gas-phase ligand exchange between TaI5 and SiH2Cl2 to form TaClI4 and SiH2ClI | transition-state theory with Eckart tunneling on ωB97M-V//ωB97X-D3(BJ) (remark: not checked against measurements) | log10 k_HPL at 100 °C (k in cm³/molecule/s) -25.2 | log10 k_HPL at 200 °C (k in cm³/molecule/s) -23.1 | log10 k_HPL at 300 °C (k in cm³/molecule/s) -21.7 | log10 k_HPL at 400 °C (k in cm³/molecule/s) -20.7
interstitial N at the coincidence interface of C54 TiSi2(001) with Si-terminated 3C-SiC(111), area per solute 0.59 nm², commensurate at 3:7 surface cells, twist angle of 10.7°, in-plane strains of 1.6% and 1% in SiC, lattice axes labelled a < b < c | r2SCAN (remark: not checked against measurements; an idealized interface, with no sites tried inside the SiC; includes a transfer of charge that parted faces wouldn't have) | free-surface segregation energy (interstitial, bulk TiSi2 reference, solute on the SiC fracture face, negative = binding) -1.62 eV
amorphous InGaZnO4, H atom (of a hydroxyl; nearest O at 0.977 and 1.94 Å; its O has Zn at 2.03 Å (which has 4 O), In at 2.19 Å (5 O), Zn at 2.42 Å (5 O)) at interstitial H (charge +1; as a hydroxyl; nearest metals Ga at 2.3 Å, Zn at 2.5 Å, Zn at 2.5 Å, In at 2.6 Å and Zn at 2.7 Å) | LAK on r²SCAN geometries (remark: such values missed their lab check, which had only other elements; a learned potential made the glass) | ²H quadrupole coupling C_Q (eQV_zz/h) 0.254 MHz | η (EFG) 0.06
the reaction Rh(CH2CHCH2)(CO)2* → Rh(CH2CHCH2)(CO)* + CO* on Al/Rh-terminated RhAl(110) | RPBE//rev-vdW-DF2 (remark: this method puts whole depositions too far uphill) | ΔE_rxn (species adsorbed separately) -0.52 eV
cubic InP (No. 216), defect pair of a nitrogen-for-phosphorus substitution and a vacant phosphorus site (NP–VP), charge +3, Cs symmetry, local vibrational mode: the 2nd highest of 3 | PBEsol at r²SCAN's lattice | harmonic vibrational frequency (64-site supercell, single k-point) 428 cm-1
a-SiO2 with an OH site density of 4.1 sites/nm², reaction O-H* + WF6 → O-WF5* + HF at a full inhibitor layer of acetic acid (bound by AcOH + OH* → C2H3O2* + H2O; 3.4 per nm²), slab cell with a surface area of 1.45 nm² | r²SCAN+rVV10 (remark: not checked against measurements; one patch of a glass that a learned potential made; the slab has a lower form) | apparent barrier (transition state vs. separated reactants) 1.42 eV | transition-state energy relative to the adsorbed state 1.88 eV | shift of the transition-state energy by the inhibitor, inhibited less uninhibited surface, each at its best site 1.47 eV | E(adsorbed products) − E(separated reactants) 0.57 eV | reaction energy from the separated reactants to the separated products 0.91 eV
solid Al2(C6H12NO)2(Me)4 (C6H12NO has SMILES CC([O-])=NC(C)(C)C), molecular crystal, space group C2 | r²SCAN+rVV10//rev-vdW-DF2 (remark: the same calculation in rev-vdW-DF2 missed its lab check on differences between like compounds; melting and decomposition are ignored) | log10 vapour pressure (Pa) at 25 °C -1.3 | log10 vapour pressure (Pa) at 75 °C 1.2 | log10 vapour pressure (Pa) at 125 °C 3.1 | temperature at which the vapour pressure of the solid reaches 1 Torr 370 K
the gas-phase dissociative ionization e⁻ + HfF4(CO) → HfF4 + CO⁺ + 2 e⁻ | B2GP-PLYP-D3(BJ)//ωB97X-D3(BJ) (remark: not checked against measurements) | thermodynamic energy threshold E_thr at 0 K 14.37 eV
the reaction Co(Cp)* → Co(cyclo[CCHCHCHCH])* + H* on Al/Co-terminated CoAl(110) | rev-vdW-DF2 (remark: this method missed its lab check) | barrier height from the adsorbed reactant to the transition state 1.04 eV
bare Mo(110) surface, reaction AlEt3 → AlEt2* + Et* (AlEt3 = triethylaluminium), 10 Pa gas pressure, 1.12 nm² cell | transition-state theory on optB88-vdW//r²SCAN+rVV10 (remark: r2SCAN+rVV10 missed its lab check on sticking probabilities) | lg(r_net / s⁻¹) per site, competing pathways excluded, T = 150 °C 4.3 | lg(r_net / s⁻¹) per site, competing pathways excluded, T = 250 °C 4.0 | lg(r_net / s⁻¹) per site, competing pathways excluded, T = 350 °C 3.6 | lg(r_net / s⁻¹) per site, competing pathways excluded, T = 450 °C 2.9
a-Si3N4, one He atom, single-cell bottleneck in a ring containing 4 silicon and 4 nitrogen atoms, center-to-nearest-atom distance 1.75 Å in the pristine glass, closest approach 1.98 Å between He and N | r²SCAN+rVV10 (remark: not checked against measurements; a learned potential made the glass) | permeation energy barrier ΔE_perm (top of the easiest pathway through the glass, with the free gas as zero) 2.18 eV | diffusion activation energy ED (maximum along the most favourable pathway through the glass, measured from the most stable site) 2.11 eV | ZPVE contribution to the permeation energy barrier 0.10 eV
Mo vacancy on Al/Mo-terminated A15 Mo3Al(100), most stable termination, unreconstructed | PBEsol + transition-state theory with r²SCAN vibrations (remark: the same calculation in r2SCAN missed its lab check on pure metals' adatoms; a lower path may exist; this ideal face wouldn't be stable in equilibrium) | log₁₀ defect diffusivity (cm²/s) at 300 °C along the slower of two perpendicular in-plane axes -27.4 | log10 of the surface mass-transport diffusivity δD (cm³/s) at 100 °C along the slower of two perpendicular surface axes of the stoichiometric crystal -63.7 | log10 of the surface mass-transport diffusivity δD (cm³/s) at 300 °C along the slower of two perpendicular surface axes of the stoichiometric crystal -44.7 | log10 of the surface mass-transport diffusivity δD (cm³/s) at 400 °C along the slower of two perpendicular surface axes of the stoichiometric crystal -39.4